| compound | space group | system | functional | remark | result |
|---|---|---|---|---|---|
| bare (111)-oriented palladium surface | - | F atom (bonded to 3 Pd of the surface) of the adsorbed product of the step WF6 → WF5* + F*, surface coverage 0.95 nm⁻² | PBEsol ΔSCF on r2SCAN+rVV10 geometries | not checked against measurements; the product may have lower forms | BE(F 1s) + Φ(adsorbate-free surface) − BE(F 1s, F bonded to W in WF6 gas) -5.84 eV |
| wurtzite GaN | P63mc | Be on Ga's site next to F on N's site, charge +1, atom: F with 3 Ga at 2.10 to 2.15 Å and 1 Be at 2.60 Å, part of the defect | HSE06 ΔSCF on r2SCAN geometries | such values missed their lab check, which had only other elements | F 1s binding energy minus that of fluorine substituting for nitrogen in charge state +2 -0.59 eV |
| amorphous SiO2 with 4.1 OH per nm² | - | F atom (in a molecule with no bond to the surface; bonded to C; F-C 1.36 Å; one of 2 alike) of intact adsorbed hexafluorobutadiene, coverage 0.69 per nm² | PBEsol ΔSCF on r2SCAN+rVV10 geometries | not checked against measurements; one small patch, and a learned potential made the glass; the surface is metastable, as it has a lower form | core-level F 1s binding-energy shift relative to F bonded to C in gaseous C4F6, F-C 1.35 Å -0.73 eV |
| bare GaAs(110) | - | F atom (bonded to Ga of the surface; F-surface Ga 1.76 Å) of reacted NF3 (split into FN (on As and Ga) and 2 × F (on Ga)), coverage 0.74 per nm² | HSE06 ΔSCF on r2SCAN+rVV10 geometries | not checked against measurements; other products may be lower | F 1s BE shift (reference: F attached to N in NF3 vapor) -6.47 eV |
| fluorinated monoclinic HfO2(001), with 7.6 bridging F per nm² | - | F atom (bonded to Cl; F-Cl 1.66 Å) of intact adsorbed ClF3, coverage 0.95 per nm² | PBEsol ΔSCF on r2SCAN+rVV10 geometries | not checked against measurements; one of several forms of this termination; the surface is metastable, as it has a lower form; at best metastable, as a reacted form is lower; less sure, as electrons probably drifted into a level that the hole pulls down | ΔBE(F 1s) vs. F bonded to Cl at 1.71 Å in ClF3(g) 0.24 eV |
| hydroxylated (-111) surface of monoclinic ZrO2 with 4.5 bridging OH groups per nm² | - | F atom (bonded to Zr of the surface) of intact adsorbed ClF3, surface coverage 0.75 nm⁻² | HSE06 ΔSCF on r2SCAN+rVV10 geometries | not checked against measurements; at best metastable, as a reacted form is lower | ΔBE(F 1s) vs. F bonded to Cl at 1.71 Å in ClF3(g) -3.55 eV |
| bare cubic TaN(100), distorted | - | F atom (bonded to Ta of the surface; one of 2 alike) of reacted CF2 (split into C (on N and Ta) and 2 × F (on Ta)), coverage 0.65 per nm² | RPBE ΔSCF on r2SCAN+rVV10 geometries | not checked against measurements; the thin slab distorts; the surface is metastable, as it has a lower form; the slab is probably too thin, so it may be 0.4 eV off; other products may be lower | BE(F 1s) + Φ(adsorbate-free surface) − BE(F 1s, F bonded to C in CF2 gas) -7.93 eV |
| bare wurtzite ZnO(10-10) | - | F atom (bonded to 2 Zn of the surface) of reacted HF (split into F (on Zn) and H (on O)), coverage 0.75 per nm² | r2SCAN ΔSCF on r2SCAN+rVV10 geometries | not checked against measurements; other products may be lower | F 1s BE shift (reference: F attached to H in HF vapor) -5.43 eV; initial-state component of the F 1s binding energy shift with respect to F bound to H in gaseous HF -1.62 eV; core-hole screening part of the F 1s CLS relative to F bonded to H in an isolated HF molecule -3.81 eV |
| bare β-Si3N4(0001) | - | F atom (bonded to Si of the surface; one of 3 alike) of reacted ClF3 (split into Cl (on N) and 3 × F (on Si)), coverage 0.67 per nm² | r2SCAN ΔSCF on r2SCAN+rVV10 geometries | not checked against measurements; the surface is metastable, as it has a lower form; other products may be lower | F 1s CLS relative to gas-phase ClF3 (F bonded to Cl, averaged over 3 atoms) -1.80 eV; initial-state contribution to the F 1s XPS shift relative to F bonded to Cl in the isolated ClF3 molecule, averaged over 3 such atoms -1.13 eV; final-state relaxation contribution to the F 1s core-level binding-energy shift vs. gaseous ClF3 (F bonded to Cl, mean over 3 such atoms) -0.67 eV |
| amorphous InGaZnO4 with 6.9 OH per nm² | - | F atom (bonded to C; one of 6 alike) of intact adsorbed hexafluoroacetylacetone (enol), coverage 0.86 per nm² | HSE06 ΔSCF on r2SCAN+rVV10 geometries | not checked against measurements; one small patch, and a learned potential made the glass; the surface is metastable, as it has a lower form; at best metastable, as a reacted form is lower; a bond of the surface opens | ΔE_B(F 1s) vs. F bonded to C in gas-phase Hhfac, mean of 6 alike atoms -1.32 eV |
| fully oxygen-covered TiN(111), with the O adatoms extending the N sublattice and a third of them carrying H | - | F atom (bonded to Ti of the surface) of reacted ClF3 (split into Cl (on Ti), 2 × F (on Ti) and HF (with H from the slab, with no bond to the surface)), surface coverage 1.08 nm⁻² | PBEsol ΔSCF on r2SCAN+rVV10 geometries | not checked against measurements; an idealized termination; other products may be lower | ΔE_B(F 1s) + Φ(adsorbate-free surface), relative to the average over 3 F bonded to Cl in gaseous ClF3 -5.79 eV |
| cubic Sc2O3 | - | F_{O}-F_{O} pair, charge 0, atom: F with 3 Sc at 2.06 to 2.21 Å, 1 F at 2.35 Å and 2 O at 2.39 to 2.62 Å, part of the defect | r2SCAN ΔSCF | such values missed their lab check, which had only other elements | F 1s binding energy minus that of fluorine substituting for oxygen in charge state +1 -1.68 eV; initial-state contribution to the F 1s core-level shift relative to substitutional F on the O site in charge state +1 -1.50 eV; final-state component of the F 1s CLS (vs. F_O with q = +1) -0.18 eV |
| bare (111)-oriented copper surface | - | F atom (bonded to 3 Cu of the surface; one of 3 alike) of reacted BrF3 (split into Br (on Cu) and 3 × F (on Cu)), surface coverage 1.14 nm⁻² | r2SCAN ΔSCF on r2SCAN+rVV10 geometries | not checked against measurements; other products may be lower | ΔE_B(F 1s) + Φ(adsorbate-free surface), relative to the average over 3 F bonded to Br in gaseous BrF3 -4.70 eV; initial-state part of the F 1s shift (relative to F bonded to Br in gaseous BrF3, a mean over 3 such atoms, after adding the adsorbate-free surface's work function) -1.63 eV; final-state (screening) part of the F 1s shift (relative to F bonded to Br in gaseous BrF3, a mean over 3 such atoms, after adding the adsorbate-free surface's work function) -3.07 eV |
| HfSiO4 | I41/amd | F on O's site next to Si on Hf's site, charge -1, atom: F with 1 Si at 1.62 Å and 1 Hf at 2.36 Å, part of the defect | r2SCAN ΔSCF | such values missed their lab check, which had only other elements | F 1s binding energy minus that of fluorine substituting for oxygen in charge state +1 -1.73 eV; initial-state contribution to the F 1s core-level shift relative to substitutional F on the O site in charge state +1 -1.73 eV; final-state component of the F 1s CLS (vs. F_O with q = +1) 0.00 eV |
| bare InP(110) | - | F atom (bonded to P of the surface) of reacted SF6 (split into F3S (with no bond to the surface), 2 × F (on In) and F (on P)), coverage 0.68 per nm² | r2SCAN ΔSCF on r2SCAN+rVV10 geometries | not checked against measurements; other products may be lower | F 1s BE shift (reference: F attached to S in SF6 vapor) -4.06 eV; initial-state component of the F 1s binding energy shift with respect to F bound to S in gaseous SF6 -1.11 eV; core-hole screening part of the F 1s CLS relative to F bonded to S in an isolated SF6 molecule -2.95 eV |
| clean hexagonal La2O3(0001) | - | F atom (in F4S; bonded to S, and to La of the surface; F-S 1.85 Å, F-surface La 2.73 Å) of reacted SF6 (split into F4S (on La) and 2 × F (on La)), surface coverage 0.83 nm⁻² | r2SCAN ΔSCF on r2SCAN+rVV10 geometries | not checked against measurements; other products may be lower; a little less sure, as it converged slowly | F 1s BE shift (reference: F attached to S in SF6 vapor) -5.07 eV; core-hole screening part of the F 1s CLS relative to F bonded to S in an isolated SF6 molecule -2.51 eV |
| Si0.5Ge0.5(100), with OH on each dimer's Si and H on its Ge, on alternate sides of the row | - | F atom (in F6Mo; bonded to Mo, and to Si of the surface) of reacted MoF6 (split into F5Mo (on Ge) and F (on Si)), coverage 0.82 per nm² | PBEsol ΔSCF on r2SCAN+rVV10 geometries | not checked against measurements; one random arrangement of the alloy; other products may be lower | F 1s BE shift (reference: F attached to Mo in MoF6 vapor) -2.69 eV |
| 4H-SiC | P6_3mc | C_{Si}-F_{C} pair, 4H polytype, charge -1, on the C site with 4 Si at 1.88 to 1.90 Å and the Si site with 4 C at 1.89 to 1.90 Å, atom: F with 1 Si at 1.62 Å, part of the defect | PBEsol ΔSCF on r2SCAN geometries | such values missed their lab check, which had only other elements | F 1s binding energy minus that of fluorine substituting for carbon in charge state +1 -2.05 eV |
| gaseous octafluorocyclobutane (C4F8) | - | F atom (bonded to C; one of 8 alike), isolated molecular species | all-electron r2SCAN ΔSCF on r2SCAN+rVV10 geometries | - | F 1s BE shift (reference: F attached to H in HF vapor) 0.40 eV |
| AlN(0001), with OH on three in four of the top Al atoms and H2O on the rest | - | F atom (no bond to the surface; accepting 3 H bonds from O) of reacted HF (split into F (with no bond to the surface) and H (on O)), coverage 1.00 per nm² | r2SCAN ΔSCF on r2SCAN+rVV10 geometries | not checked against measurements; the slab has an unscreened polarization field; the surface is metastable, as it has a lower form; other products may be lower | F 1s BE shift (reference: F attached to H in HF vapor) -5.08 eV; initial-state component of the F 1s binding energy shift with respect to F bound to H in gaseous HF -1.94 eV; core-hole screening part of the F 1s CLS relative to F bonded to H in an isolated HF molecule -3.14 eV |
| pristine InAs (110) facet | - | F atom (bonded to In of the surface) of the adsorbed product of the step WF6 → WF5* + F*, surface coverage 0.64 nm⁻² | HSE06 ΔSCF on r2SCAN+rVV10 geometries | not checked against measurements; the product may have lower forms | F 1s BE shift (reference: F attached to W in WF6 vapor) -6.31 eV |
| bare Rh(111) | - | F atom (bonded to C; F-C 1.38 Å; one of 2 alike) of intact adsorbed hexafluorobutadiene, coverage 1.01 per nm² | r2SCAN ΔSCF on r2SCAN+rVV10 geometries | not checked against measurements | E_B(F 1s) plus adsorbate-free surface work function, minus E_B of F bonded to C in gaseous C4F6 (F–C 1.35 Å) -3.96 eV; initial-state part of the F 1s shift (relative to F bonded to C in gaseous C4F6, F-C 1.35 Å, after adding the adsorbate-free surface's work function) -0.98 eV; final-state (screening) part of the F 1s shift (relative to F bonded to C in gaseous C4F6, F-C 1.35 Å, after adding the adsorbate-free surface's work function) -2.98 eV |
| gaseous chlorine trifluoride (ClF3) | - | F atom (bonded to Cl; F-Cl 1.71 Å; one of 2 alike), isolated molecular species | all-electron r2SCAN ΔSCF on r2SCAN+rVV10 geometries | - | F 1s BE shift (reference: F attached to H in HF vapor) -2.00 eV |
| clean (0001) face of Al2O3 in the alpha phase | - | F atom (bonded to Si) of intact adsorbed SiF2, surface coverage 0.73 nm⁻² | HSE06 ΔSCF on r2SCAN+rVV10 geometries | not checked against measurements; partly dissociated, with a bond stretched by over 18%; at best metastable, as a reacted form is lower | F 1s BE shift (reference: F attached to Si in SiF2 vapor) -2.36 eV |
| (2×2) phase of fcc-site O on Ir(111) at 1/4 ML coverage | - | F atom (bonded to S; F-S 1.57 Å; one of 2 alike) of intact adsorbed SF4, surface coverage 0.98 nm⁻² | r2SCAN ΔSCF on r2SCAN+rVV10 geometries | not checked against measurements; at best metastable, as a reacted form is lower | E_B(F 1s) plus adsorbate-free surface work function, minus E_B of F bonded to S in gaseous SF4 (F–S 1.56 Å) -3.13 eV; initial-state part of the F 1s shift (relative to F bonded to S in gaseous SF4, F-S 1.56 Å, after adding the adsorbate-free surface's work function) -0.08 eV; final-state (screening) part of the F 1s shift (relative to F bonded to S in gaseous SF4, F-S 1.56 Å, after adding the adsorbate-free surface's work function) -3.05 eV |
| hydroxylated bixbyite Y2O3(111), with 3.1 bridging OH per nm² | - | F atom (in C2F3O2; bonded to C; one of 2 alike) of the adsorbed product of the step OH* + CF3COOH → O2CCF3* + H2O, coverage 0.52 per nm² | HSE06 ΔSCF on r2SCAN+rVV10 geometries | not checked against measurements; the product may have lower forms | F 1s BE shift (reference: F attached to C in CF3COOH vapor) -1.32 eV |
| bare (110)-oriented molybdenum surface | - | F atom (bonded to C; F-C 1.38 Å; one of 3 alike) of intact adsorbed hexafluoroacetylacetone (enol), surface coverage 0.89 nm⁻² | r2SCAN ΔSCF on r2SCAN+rVV10 geometries | not checked against measurements | core-level F 1s binding-energy shift (relative to F bonded to C in gaseous Hhfac, a mean over 3 such atoms, after adding the adsorbate-free surface's work function) -2.34 eV; initial-state part of the F 1s shift (relative to F bonded to C in gaseous Hhfac, a mean over 3 such atoms, after adding the adsorbate-free surface's work function) 0.28 eV; final-state (screening) part of the F 1s shift (relative to F bonded to C in gaseous Hhfac, a mean over 3 such atoms, after adding the adsorbate-free surface's work function) -2.62 eV |
| bixbyite In2O3 exposing an adsorbate-free (111) plane | - | F atom (bonded to 2 In of the surface; F-surface In 2.21 to 2.30 Å) of reacted NF3 (split into NO (with O from the slab, on O) and 3 × F (on In)), surface coverage 0.56 nm⁻² | PBEsol ΔSCF on r2SCAN+rVV10 geometries | not checked against measurements; other products may be lower | F 1s BE shift (reference: F attached to N in NF3 vapor) -5.19 eV |
| HfZrO4 | Pc | F on O's site next to La on Hf's site, polar orthorhombic phase, Hf and Zr in alternate (001) planes, charge 0, on the O site with 2 Hf at 2.04 to 2.13 Å and 1 Zr at 2.17 Å, atom: F with 1 Hf at 2.10 Å, 1 Zr at 2.26 Å, 1 La at 2.44 Å and 3 O at 2.57 to 2.71 Å, part of the defect | r2SCAN ΔSCF | such values missed their lab check, which had only other elements | F 1s binding energy minus that of fluorine substituting for oxygen in charge state +1 -0.19 eV; initial-state contribution to the F 1s core-level shift relative to substitutional F on the O site in charge state +1 -0.22 eV; final-state component of the F 1s CLS (vs. F_O with q = +1) 0.03 eV |
| Si(100)-(2×1), with one NH2 and one H on each dimer, and every NH2 on the same side of the row | - | F atom (in F4S, which has no bond to the surface; bonded to S; one of 2 alike) of reacted SF6 (split into F4S (with no bond to the surface) and 2 × F (on Si)), coverage 0.85 per nm² | HSE06 ΔSCF on r2SCAN+rVV10 geometries | not checked against measurements; other products may be lower; less sure, as electrons probably drifted into a level that the hole pulls down | F 1s BE shift (reference: F attached to S in SF6 vapor) -2.42 eV |
| pristine anatase TiO2(101) | - | F atom (bonded to N; one of 3 alike) of intact adsorbed NF3, surface coverage 0.86 nm⁻² | HSE06 ΔSCF on r2SCAN+rVV10 geometries | not checked against measurements; at best metastable, as a reacted form is lower; less sure, as electrons probably drifted into a level that the hole pulls down | F 1s BE shift (reference: F attached to N in NF3 vapor) -0.69 eV |
| pristine NiAl (110) facet | - | F atom (bonded to 2 Al of the surface) of reacted SF4 (split into S (on Al and Ni), 2 × F (on Al and Ni) and 2 × F (on Al)), surface coverage 1.08 nm⁻² | r2SCAN ΔSCF on r2SCAN+rVV10 geometries | not checked against measurements; other products may be lower | ΔE_B(F 1s) + Φ(adsorbate-free surface), relative to the average over 4 F bonded to S in gaseous SF4 -4.14 eV; initial-state part of the F 1s shift (relative to F bonded to S in gaseous SF4, a mean over 4 such atoms, after adding the adsorbate-free surface's work function) -1.03 eV; final-state (screening) part of the F 1s shift (relative to F bonded to S in gaseous SF4, a mean over 4 such atoms, after adding the adsorbate-free surface's work function) -3.11 eV |